[r²SCAN] NbWB (space group Cmcm, #63), (100) surface, 8.1 Å film: density of states within about 0.2 eV of the Fermi level = 0.700 states/eV per atom
[r²SCAN] Fe3S (space group I-4, #82), (100) surface, 8.9 Å film: density of states within about 0.2 eV of the Fermi level = 0.691 states/eV per atom, spin polarisation near the Fermi level = -37.97 %, largest spin moment on one atom = 2.857 μB
[PBEsol] LaCu2, (110) slab, about 13 Å thick, with Ag for the outermost Cu: density of states within about 0.2 eV of the Fermi level = 0.690 states/eV per atom
[r2SCAN+D4+SOC] In2SbSe (space group P4/mmm, #123), (110) surface, 8.9 Å film (remark: doubtful): density of states within about 0.2 eV of the Fermi level = 0.235 states/eV per atom
[HSE06] La6PAs5 (space group C2/m, #12), (010) surface, 6.5 Å film: density of states within about 0.2 eV of the Fermi level = 0.351 states/eV per atom
[PBEsol] Hf2IrAl3 (space group P63/mmc, #194), (10-10) surface, 4.5 Å film: density of states within about 0.2 eV of the Fermi level = 1.105 states/eV per atom
[HSE06] IrNi3CuAl5 (space group P4mm, #99), (110) surface, 4.1 Å film: density of states within about 0.2 eV of the Fermi level = 0.425 states/eV per atom
[PBEsol] Au8Sb (space group I4/mmm, #139), (110) surface, 12.6 Å film: density of states within about 0.2 eV of the Fermi level = 0.393 states/eV per atom
[LDA] rhombohedral Ni3Se2 (space group R32, #155), (10-10) surface, 8.6 Å film: density of states within about 0.2 eV of the Fermi level = 0.642 states/eV per atom
[r2SCAN+rVV10] CoCu2Al4 (space group R-3m, #166), (11-20) surface, 4.1 Å film (remark: doubtful): density of states within about 0.2 eV of the Fermi level = 0.412 states/eV per atom
[PBEsol] ZrNb2C2 (space group Immm, #71), (100) surface, 8.1 Å film: density of states within about 0.2 eV of the Fermi level = 0.605 states/eV per atom
[rev-vdW-DF2] ZrTe2 (space group P63mc, #186): density of states within about 0.2 eV of the Fermi level = 0.357 states/eV per atom
[r²SCAN] Sc6MoAs2 (space group P-62m, #189): density of states within about 0.2 eV of the Fermi level = 0.578 states/eV per atom
[r²SCAN] TiPSe (space group Immm), (100) surface, 10.0 Å film: density of states within about 0.2 eV of the Fermi level = 0.321 states/eV per atom
[r²SCAN] Fe3B (space group Pnma, #62), (010) surface, 9.8 Å film: density of states within about 0.2 eV of the Fermi level = 0.572 states/eV per atom, spin polarisation near the Fermi level = -47.29 %, largest spin moment on one atom = 2.828 μB
[r²SCAN] NiCuAl2 (space group R3m, #160), (11-20) surface, 8.2 Å film: density of states within about 0.2 eV of the Fermi level = 0.522 states/eV per atom